According to r²SCAN, the strontium palladium copper arsenide Sr2Pd3CuAs4 (P-4m2) has a plasma frequency of 4.07 eV, an RMS Fermi velocity of 5.81 ×10⁵ m/s, a ρλ of 18.2 ×10⁻¹⁶ Ω m², a min. plasma freq. of 3.12 eV, a Drude plasma energy (maximum over directions) of 4.47 eV and an electrical resistivity times electron mean free path (ρ·λ) for transport along the best axis of 15.2 ×10⁻¹⁶ Ω m². According to r²SCAN, intermetallic La2MgIr4Ga3 (P-4m2) has a plasma frequency of 3.38 eV, an RMS Fermi velocity of 4.49 ×10⁵ m/s, a ρλ of 20.1 ×10⁻¹⁶ Ω m², a min. plasma freq. of 3.24 eV, a Drude plasma energy (maximum over directions) of 3.45 eV and an electrical resistivity times electron mean free path (ρ·λ) for transport along the best axis of 18.7 ×10⁻¹⁶ Ω m². At the r²SCAN level, intermetallic Sr3Mg4Ga4 (Immm) shows a plasma frequency of 3.20 eV, an RMS Fermi velocity of 4.00 ×10⁵ m/s, a ρλ of 20.7 ×10⁻¹⁶ Ω m², a min. plasma freq. of 2.96 eV, a Drude plasma energy (maximum over directions) of 3.56 eV and an electrical resistivity times electron mean free path (ρ·λ) for transport along the best axis of 16.8 ×10⁻¹⁶ Ω m². At the r²SCAN level, CaRhIrGe2 (I-4m2) shows a plasma frequency of 4.37 eV, an RMS Fermi velocity of 7.18 ×10⁵ m/s, a ρλ of 18.9 ×10⁻¹⁶ Ω m², a min. plasma freq. of 3.84 eV, a Drude plasma energy (maximum over directions) of 5.28 eV and an electrical resistivity times electron mean free path (ρ·λ) for transport along the best axis of 14.4 ×10⁻¹⁶ Ω m². According to r²SCAN, the strontium calcium silver germanide SrCa2Ag2Ge2 (R-3m) has a plasma frequency of 1.10 eV, an RMS Fermi velocity of 3.08 ×10⁵ m/s, a ρλ of 134 ×10⁻¹⁶ Ω m², a min. plasma freq. of 1.01 eV, a Drude plasma energy (maximum over directions) of 1.14 eV and an electrical resistivity times electron mean free path (ρ·λ) for transport along the best axis of 126 ×10⁻¹⁶ Ω m². According to r²SCAN, intermetallic Sc2CrGa3 (P63/mmc) has a plasma frequency of 2.16 eV, an RMS Fermi velocity of 3.69 ×10⁵ m/s, a ρλ of 40.5 ×10⁻¹⁶ Ω m², a min. plasma freq. of 1.95 eV, a Drude plasma energy (maximum over directions) of 2.25 eV and an electrical resistivity times electron mean free path (ρ·λ) for transport along the best axis of 36.5 ×10⁻¹⁶ Ω m². According to r²SCAN, intermetallic AgZn2In2 (C2/c) has a plasma frequency of 7.05 eV, an RMS Fermi velocity of 10.5 ×10⁵ m/s, a ρλ of 11.0 ×10⁻¹⁶ Ω m², a min. plasma freq. of 6.29 eV, a Drude plasma energy (maximum over directions) of 7.63 eV and an electrical resistivity times electron mean free path (ρ·λ) for transport along the best axis of 9.53 ×10⁻¹⁶ Ω m². At the r²SCAN level, intermetallic FeNi4Ru (P-1) shows a plasma frequency of 3.32 eV, an RMS Fermi velocity of 2.27 ×10⁵ m/s, a ρλ of 12.5 ×10⁻¹⁶ Ω m², a min. plasma freq. of 2.71 eV, a Drude plasma energy (maximum over directions) of 3.80 eV and an electrical resistivity times electron mean free path (ρ·λ) for transport along the best axis of 10.4 ×10⁻¹⁶ Ω m². At the r²SCAN level, intermetallic Sc5Rh4Zn (P4/mmm) shows a plasma frequency of 4.00 eV, an RMS Fermi velocity of 5.48 ×10⁵ m/s, a ρλ of 18.1 ×10⁻¹⁶ Ω m², a min. plasma freq. of 3.79 eV, a Drude plasma energy (maximum over directions) of 4.10 eV and an electrical resistivity times electron mean free path (ρ·λ) for transport along the best axis of 16.3 ×10⁻¹⁶ Ω m². At the r²SCAN level, the calcium gold silicide CaAu11Si (C2/m) shows a plasma frequency of 4.90 eV, an RMS Fermi velocity of 7.65 ×10⁵ m/s, a ρλ of 16.5 ×10⁻¹⁶ Ω m², a min. plasma freq. of 4.68 eV, a Drude plasma energy (maximum over directions) of 5.08 eV and an electrical resistivity times electron mean free path (ρ·λ) for transport along the best axis of 15.8 ×10⁻¹⁶ Ω m². According to r²SCAN, BaPdAuGaSn (P4/nmm) has a plasma frequency of 4.29 eV, an RMS Fermi velocity of 5.69 ×10⁵ m/s, a ρλ of 15.8 ×10⁻¹⁶ Ω m², a min. plasma freq. of 2.68 eV, a Drude plasma energy (maximum over directions) of 4.90 eV and an electrical resistivity times electron mean free path (ρ·λ) for transport along the best axis of 11.8 ×10⁻¹⁶ Ω m². At the r²SCAN level, Ba2Mg2Zn3 (C2/m) shows a plasma frequency of 3.43 eV, an RMS Fermi velocity of 4.41 ×10⁵ m/s, a ρλ of 19.6 ×10⁻¹⁶ Ω m², a min. plasma freq. of 2.99 eV, a Drude plasma energy (maximum over directions) of 3.74 eV and an electrical resistivity times electron mean free path (ρ·λ) for transport along the best axis of 15.6 ×10⁻¹⁶ Ω m². At the r²SCAN level, intermetallic La3Zn2 (I4/mmm) shows a plasma frequency of 3.54 eV, an RMS Fermi velocity of 3.95 ×10⁵ m/s, a ρλ of 17.1 ×10⁻¹⁶ Ω m², a min. plasma freq. of 2.16 eV, a Drude plasma energy (maximum over directions) of 4.06 eV and an electrical resistivity times electron mean free path (ρ·λ) for transport along the best axis of 13.3 ×10⁻¹⁶ Ω m². According to r²SCAN, intermetallic Sc2NiCu (Fm-3m) has a plasma frequency of 5.71 eV, an RMS Fermi velocity of 5.45 ×10⁵ m/s and a ρλ of 8.38 ×10⁻¹⁶ Ω m². At the r2SCAN+rVV10 level, sylvanite (AgAuTe4) shows a plasma frequency of 0.69 eV, an RMS Fermi velocity of 3.60 ×10⁵ m/s, a ρλ of 397 ×10⁻¹⁶ Ω m², a min. plasma freq. of 0.50 eV, a Drude plasma energy (maximum over directions) of 0.78 eV and an electrical resistivity times electron mean free path (ρ·λ) for transport along the best axis of 326 ×10⁻¹⁶ Ω m². At the r²SCAN level, the lithium manganese chromium selenide Li3MnCr2Se6 (C2/m) shows a plasma frequency of 1.28 eV, an RMS Fermi velocity of 1.77 ×10⁵ m/s, a ρλ of 60.7 ×10⁻¹⁶ Ω m², a min. plasma freq. of 1.01 eV, a Drude plasma energy (maximum over directions) of 1.67 eV and an electrical resistivity times electron mean free path (ρ·λ) for transport along the best axis of 37.8 ×10⁻¹⁶ Ω m². According to r²SCAN, intermetallic SrCa2 (I4/mmm) has a plasma frequency of 3.87 eV, an RMS Fermi velocity of 4.46 ×10⁵ m/s, a ρλ of 15.6 ×10⁻¹⁶ Ω m², a min. plasma freq. of 3.72 eV, a Drude plasma energy (maximum over directions) of 3.95 eV and an electrical resistivity times electron mean free path (ρ·λ) for transport along the best axis of 15.0 ×10⁻¹⁶ Ω m². According to r²SCAN, intermetallic Mg5Pd6Au (Immm) has a plasma frequency of 5.73 eV, an RMS Fermi velocity of 9.86 ×10⁵ m/s, a ρλ of 15.4 ×10⁻¹⁶ Ω m², a min. plasma freq. of 4.98 eV, a Drude plasma energy (maximum over directions) of 6.73 eV and an electrical resistivity times electron mean free path (ρ·λ) for transport along the best axis of 11.5 ×10⁻¹⁶ Ω m². According to r²SCAN, intermetallic YHfPd2 (P4/mmm) has a plasma frequency of 4.98 eV, an RMS Fermi velocity of 4.70 ×10⁵ m/s, a ρλ of 10.2 ×10⁻¹⁶ Ω m², a min. plasma freq. of 3.87 eV, a Drude plasma energy (maximum over directions) of 5.46 eV and an electrical resistivity times electron mean free path (ρ·λ) for transport along the best axis of 8.93 ×10⁻¹⁶ Ω m². According to r²SCAN, Ag5Al4 (I4/mmm) has a plasma frequency of 5.83 eV, an RMS Fermi velocity of 7.79 ×10⁵ m/s, a ρλ of 13.1 ×10⁻¹⁶ Ω m², a min. plasma freq. of 4.95 eV, a Drude plasma energy (maximum over directions) of 7.28 eV and an electrical resistivity times electron mean free path (ρ·λ) for transport along the best axis of 9.37 ×10⁻¹⁶ Ω m². At the r²SCAN level, intermetallic Sc2Mg2InGa (P-6m2) shows a plasma frequency of 3.41 eV, an RMS Fermi velocity of 3.78 ×10⁵ m/s, a ρλ of 18.3 ×10⁻¹⁶ Ω m², a min. plasma freq. of 3.31 eV, a Drude plasma energy (maximum over directions) of 3.47 eV and an electrical resistivity times electron mean free path (ρ·λ) for transport along the best axis of 17.4 ×10⁻¹⁶ Ω m². According to r2SCAN+rVV10, intermetallic Ce2Pb3Bi3 (Pmmm) has a plasma frequency of 4.16 eV, an RMS Fermi velocity of 5.23 ×10⁵ m/s, a ρλ of 17.0 ×10⁻¹⁶ Ω m², a min. plasma freq. of 3.77 eV, a Drude plasma energy (maximum over directions) of 4.40 eV and an electrical resistivity times electron mean free path (ρ·λ) for transport along the best axis of 15.7 ×10⁻¹⁶ Ω m². At the r²SCAN level, intermetallic PdPtCuSn (I-4m2) shows a plasma frequency of 6.77 eV, an RMS Fermi velocity of 9.18 ×10⁵ m/s, a ρλ of 10.6 ×10⁻¹⁶ Ω m², a min. plasma freq. of 5.79 eV, a Drude plasma energy (maximum over directions) of 8.39 eV and an electrical resistivity times electron mean free path (ρ·λ) for transport along the best axis of 7.28 ×10⁻¹⁶ Ω m². At the r²SCAN level, Ta5V (Cmcm) shows a plasma frequency of 2.78 eV, an RMS Fermi velocity of 3.30 ×10⁵ m/s, a ρλ of 22.9 ×10⁻¹⁶ Ω m², a min. plasma freq. of 1.91 eV, a Drude plasma energy (maximum over directions) of 3.27 eV and an electrical resistivity times electron mean free path (ρ·λ) for transport along the best axis of 17.4 ×10⁻¹⁶ Ω m².